First-principles data

Calculations on O trapped at a vacancy of C in Ti3SiC2 in P63/mmc (O next to 6 Ti) with DFT (r2SCAN) (remark: not checked against measurements; the lowest interstitial has a host atom off its site, which may take a high barrier to reach) yield a binding energy of interstitial oxygen to the vacancy excluding ZPE (positive for attraction) of 3.43 eV and an interstitial O–vacancy binding energy including zero-point energy (positive = attractive) of 3.43 eV.